Simulation summary

Formula	Case	Method	Remark	Result
CHCHCHCHCHO* → CHCHCHCCHO* + H* on Ir(111)	-	rev-vdW-DF2	this method missed its lab check	forward barrier Ea,fwd, referenced to the adsorbed reactant 0.53 eV
the reaction Ru(CH2C(CH)CH2)* → Ru* + CH2C(CH)CH2* on Ru(0001)	-	RPBE//rev-vdW-DF2	-	forward barrier Ea,fwd, referenced to the adsorbed reactant 0.73 eV
MoOI* → MoO* + I* on Mo(321)	-	optB88-vdW//rev-vdW-DF2	the same calculation in rev-vdW-DF2 missed its lab check; an earlier saddle may be higher	forward barrier Ea,fwd, referenced to the adsorbed reactant 0.08 eV
splitting of surface-bound SiH3N(C(CH3)(NCH(CH3)2))(CH(CH3)2) into surface-bound SiH3 and N,N'-diisopropylacetamidinate fragments on the Si-terminated (111) face of CoSi2	iPr-amd: N,N'-diisopropylacetamidinate	RPBE//rev-vdW-DF2	the reactant is unbound in this method, so this means little	forward barrier Ea,fwd, referenced to the adsorbed reactant 0.63 eV
CH3C(CH2)CH3(a) → CH3C(CH)CH3(a) + H(a) on the Si-terminated (10-12) face of TaSi2	-	r2SCAN+rVV10//rev-vdW-DF2	the same calculation in rev-vdW-DF2 missed its lab check	forward barrier Ea,fwd, referenced to the adsorbed reactant 0.83 eV; ETS relative to the gas-phase reactant -0.29 eV
the reaction CH3CH(CH3)NC(CH3)NC(CH2)CH3* → CH3CH(CH3)NC(CH3)NC(CH)CH3* + H* on Al/Ni-terminated NiAl(110)	-	rev-vdW-DF2	this method missed its lab check	forward barrier Ea,fwd, referenced to the adsorbed reactant 0.75 eV
Cl loss from SiClCH3* to give SiCH3* and Cl* on the Si-terminated (10-11) facet of hexagonal-phase MoSi2	-	optB88-vdW//rev-vdW-DF2	the same calculation in rev-vdW-DF2 missed its lab check; the saddle has no imaginary mode on a rigid slab; the surface itself rearranges	forward barrier Ea,fwd, referenced to the adsorbed reactant 0.16 eV
the reaction Rh(cyclo[CCH2CH2CHCHCH2CH2CH])(acac)* → Rh(acac)* + cyclo[CCH2CH2CHCHCH2CH2CH]* on Rh(211)	acac: acetylacetonate	rev-vdW-DF2	this method missed its lab check; the barrier may be far too high, as the path may not begin at the reactant's lowest pose; DFT didn't follow the whole path	forward barrier Ea,fwd, referenced to the adsorbed reactant 0.85 eV
BO* ⟶ B* + O* at the Si-terminated RhSi(011) surface (MnP structure, lattice constants b < a < c)	-	optB88-vdW//rev-vdW-DF2	the same calculation in rev-vdW-DF2 missed its lab check	forward barrier Ea,fwd, referenced to the adsorbed reactant 2.45 eV
surface reaction Ti(NH3)Br(ads) → Ti(HBr)(NH2)(ads) on TiN(100) with N/Ti termination	-	RPBE//rev-vdW-DF2	a lower path, on which other bonds change too, may exist	forward barrier Ea,fwd, referenced to the adsorbed reactant 2.41 eV
reaction Pt(MeCp)(CH3)3* → Pt(CH3)3* + (MeCp)* on Pt(111)	-	r2SCAN+rVV10//rev-vdW-DF2	the same calculation in rev-vdW-DF2 missed its lab check	forward barrier Ea,fwd, referenced to the adsorbed reactant 0.44 eV; ETS relative to the gas-phase reactant -1.43 eV
the reaction CH3O* → HCHO* + H* on Si-terminated PtSi(011) (axes b < a < c)	-	r2SCAN+rVV10//rev-vdW-DF2	the same calculation in rev-vdW-DF2 missed its lab check	forward barrier Ea,fwd, referenced to the adsorbed reactant 1.42 eV
reaction AlH3(N(CH3)3)* → AlH3* + N(CH3)3* on Al-terminated θ-CuAl2(001) precovered with 21.9 Cu per nm²	1.46 nm² cell	RPBE//rev-vdW-DF2	the surface itself rearranges; the layer rearranges into a lower form than its reference; an adsorbed state may be short-lived; it may split as it lands; the layer has a lower arrangement that the search missed; the barrier may be far too high, as the path may not begin at the reactant's lowest pose; counts from the reactant's rearranged layer; the top may be too high, as its layer is in a higher form than the reactant's; the layer is metastable	forward barrier Ea,fwd, referenced to the adsorbed reactant 1.67 eV
H–O bond cleavage in adsorbed OH, leaving H* and O*, on NiSi2(111) with Si termination	-	rev-vdW-DF2	this method missed its lab check	forward barrier Ea,fwd, referenced to the adsorbed reactant 1.50 eV
AlH(CH3)Cl* fragmentation step giving AlHCl* + CH3* on a RhAl(110) slab with an Al/Rh mixed termination	-	r2SCAN+rVV10//rev-vdW-DF2	the same calculation in rev-vdW-DF2 missed its lab check	forward barrier Ea,fwd, referenced to the adsorbed reactant 0.59 eV; ETS relative to the gas-phase reactant -2.39 eV
the reaction CCHCC* → CHC* + C2* on Al/Co-terminated CoAl(110)	-	r2SCAN+rVV10//rev-vdW-DF2	the same calculation in rev-vdW-DF2 missed its lab check; the slab's lower magnetic state isn't used	forward barrier Ea,fwd, referenced to the adsorbed reactant 1.09 eV
the reaction OH* → H* + O* on N-terminated ε-TaN(10-11)	-	r2SCAN+rVV10//rev-vdW-DF2	the same calculation in rev-vdW-DF2 missed its lab check	forward barrier Ea,fwd, referenced to the adsorbed reactant 0.75 eV
CH3CH2CH2CH* → CH3CH2CH2C* + H* step on ruthenium/silicon-terminated CsCl-type RuSi(110)	-	optB88-vdW//rev-vdW-DF2	the same calculation in rev-vdW-DF2 missed its lab check	forward barrier Ea,fwd, referenced to the adsorbed reactant 0.20 eV
CH2C* dissociation to CH2* + C* over the Si-terminated C54-TiSi2(111) slab	-	rev-vdW-DF2	this method missed its lab check	forward barrier Ea,fwd, referenced to the adsorbed reactant 1.28 eV
decomposition of surface-bound Ru(OH) to Ru* and OH* on Al-terminated RuAl (100)	-	rev-vdW-DF2	this method missed its lab check	forward barrier Ea,fwd, referenced to the adsorbed reactant 0.21 eV
CH2NC* dissociation to CH2* + CN* on β-Mo2N(001) (Mo/N termination)	-	rev-vdW-DF2	this method missed its lab check; the program warned about an electronic state	forward barrier Ea,fwd, referenced to the adsorbed reactant 1.18 eV
CH3CCH3(a) → CH3CCH2(a) + H(a) on the Al-terminated (110) face of Al3Ti	-	optB88-vdW//rev-vdW-DF2	the same calculation in rev-vdW-DF2 missed its lab check	forward barrier Ea,fwd, referenced to the adsorbed reactant 1.29 eV